Calculated properties

Within r2SCAN, TiTa2VC4 (titanium tantalum vanadium carbide) [P2/m, no. 10] (remark: metallic, and in good metals electrons carry most of the heat) is found to have an electronic thermal conductivity at 300 K from the Wiedemann–Franz law (PBEsol) of 27 W/(m K), a bulk/shear modulus ratio of 1.28, a longitudinal sound velocity vL of 7.57 km s⁻¹, a shear sound velocity of 4.68 km s⁻¹, an average speed of sound of 5.16 km s⁻¹, a Debye temperature TD of 704 K and an amorphous limit of the lattice thermal conductivity of 2.0 W/(m K). TiVP2 [P-3m1] was studied in r2SCAN, where its C11 equals 198 GPa, its C12 equals 45.8 GPa, its C13 equals 111 GPa, its C33 equals 245 GPa, its C44 equals 148 GPa and its C14 equals -1.3 GPa. Within r2SCAN, Ho2Co3Ge5 (holmium cobalt germanide) [C2/c, no. 15] is found to have an average volume of holmium atoms by Bader partitioning of 15.5 Å3, an average volume of cobalt atoms by Bader partitioning of 13.7 Å3 and an average volume of germanium atoms by Bader partitioning of 17.4 Å3. Within r2SCAN, Pd7AuSe2 [I4/mmm] is found to have a CIELAB lightness of 81, a color coordinate a* of 1, a CIELAB b* (+ yellow, − blue) of 2 and a chroma (C*ab) of 2. Within r²SCAN+rVV10, BaAl intermetallic [P63/mmc, no. 194] is found to have a 5p-projected electron count per Ba site in the occupied bands of 6.0, a centre of gravity of the occupied Ba 5p states with respect to the Fermi energy of -14.26 eV, a 3p-projected electron count per Al site in the occupied bands of 2.8 and a centre of gravity of the occupied Al 3p states with respect to the Fermi energy of -1.78 eV. Mg3IrGa3 intermetallic [C2/m, no. 12] was studied in r2SCAN, where its interband contribution to ε2 at 0.5 eV equals 104, its interband contribution to ε2 at 0.75 eV equals 57, its interband contribution to ε2 at 1 eV equals 37, its interband contribution to ε2 at 1.25 eV equals 27, its interband contribution to ε2 at 1.5 eV equals 23 and its interband contribution to ε2 at 2 eV equals 16. Within r2SCAN, Sr2Au6Al intermetallic [Fm-3m, no. 225] is found to have a reflectance at a wavelength of 450 nm of 72 %, a reflectance at a wavelength of 550 nm of 67 %, a reflectance at a wavelength of 633 nm of 66 % and a reflectance at a wavelength of 650 nm of 66 %. Within r2SCAN, Sc5O2 (scandium oxide) [C2/c, no. 15] is found to have a magnetic moment per atom of 0.00 μB/atom. Within r²SCAN+rVV10, PbH4Se [Cmcm, no. 63] is found to have an effective electron mass in the a direction of 0.13 mₑ, a me* along c of 0.98 mₑ and a me* along b of 9.8 mₑ. Fe4Co8Al3Si (iron cobalt aluminum silicide) [R-3m, no. 166] was studied in r2SCAN, where its 3d-projected electron count per Fe site in the occupied bands equals 6.6, its centre of gravity of the occupied Fe 3d states with respect to the Fermi energy equals -3.36 eV, its 3d-projected electron count per Co site in the occupied bands equals 7.9, its centre of gravity of the occupied Co 3d states with respect to the Fermi energy equals -2.27 eV, its 3p-projected electron count per Al site in the occupied bands equals 2.7 and its centre of gravity of the occupied Al 3p states with respect to the Fermi energy equals -3.94 eV. Within r2SCAN, Y2RhSi (yttrium rhodium silicide) [Amm2, no. 38] is found to have an electronic density of states at the Fermi level N(EF) of 0.59 per eV per atom. Within r2SCAN, Rb2Sn(IO3)6 [R-3, no. 148] is found to have a C15 of 4.1 GPa.